r2SCAN run on YPtGe2 (Cmcm, No. 63) finished: electrons per atom (filled shells, Y 4d) = 2.0, band centre from the Fermi level (filled shells, Y 4d) = -2.79 eV, electrons per atom (filled shells, Pt 5d) = 8.9, band centre from the Fermi level (filled shells, Pt 5d) = -4.36 eV, electrons per atom (filled shells, Ge 4s) = 1.4, band centre from the Fermi level (filled shells, Ge 4s) = -9.25 eV